Compound & Symmetry & Case & Functional & Result \\
\hline
CH3N3O2Se & P-1, #2 & 8 GPa & rVV10 & wavenumber of the lowest-lying optical phonon at the Brillouin zone centre (negative if imaginary) 58.00 cm^-1 \\
2H-BaNiO3 & - & ε_biax = +2% in the (0001) plane & PBEsol & average in-plane normal stress (+ tensile, − compressive) 4.019 GPa \\